optB86b-vdW predicts that the (010) surface of Cd2HgTe3 (Imm2) (20.7 Å film) (remark: doubtful: it includes the strain energy of another functional's geometry) has a surface energy of 0.35 J/m².
AM05 predicts that a (11-20) slab of Co₂AuCu₃Sn₆ (P312) (d_slab = 3.5 Å) (remark: doubtful: it includes the strain energy of another functional's geometry) has a surface energy of 1.01 J/m².
r2SCAN predicts that a (10-11) slab of TaNiSi (R-3m) (d_slab = 6.6 Å) has a surface energy of 2.34 J/m².
HSE06 predicts that a (11-20) slab of Li₂Ba₂PSb (P-6m2) (d_slab = 7.0 Å) has a surface energy of 0.69 J/m².
PBEsol gives a (101) slab of RhNi₂Al₃ (P4/mmm) (d_slab = 13.8 Å) a surface energy of 2.43 J/m².
r2SCAN+SOC gives a (110) slab of TaNbWMo (P4mm) (d_slab = 11.3 Å) (remark: doubtful: it includes the strain energy of another functional's geometry) a surface energy of 2.90 J/m².
HISS gives the (001) surface of SrCaAuN (Cmcm) (9.8 Å film) (remark: doubtful: it includes the strain energy of another functional's geometry) a surface energy of 0.57 J/m².
PBEsol+D3(BJ) gives a (101) slab of Na₄SnSe₄ (P-42₁c) (d_slab = 10.8 Å) (remark: doubtful: it includes the strain energy of another functional's geometry) a surface energy of 0.47 J/m².
r2SCAN gives a (11-20) slab of Sc₄Ag₂CuAl (R-3m) (d_slab = 11.8 Å) a surface energy of 1.32 J/m².
PBEsol predicts that a (11-20) slab of CoCu₆Al (R-3m) (d_slab = 10.1 Å) has a surface energy of 1.73 J/m².
HSE12 predicts that the (001) surface of Zr3CoGe2 (Pnma) (10.4 Å film) (remark: doubtful: it includes the strain energy of another functional's geometry) has a surface energy of 1.92 J/m².
SOGGA predicts that a (001) slab of RhPt₂Pd₈ (C2/m) (d_slab = 5.9 Å) (remark: doubtful: it includes the strain energy of another functional's geometry) has a surface energy of 2.35 J/m².